DFT results

aqueous-phase [In(C₇H₆N₂)(OH)(H₂O)₄]2+, octahedral, singlet, ligand bound by 1 ring N, protonated at ring N; ligand, in any protonation state: benzimidazole | ωB97M-V/SMD//B3LYP-D4 with no outer waters | Wiberg bond order from In to the ligand's ring N 0.43 | Wiberg bond order from In to hydroxide 0.61 | lowest Wiberg bond order from In to water 0.26 | highest Wiberg bond order from In to water 0.27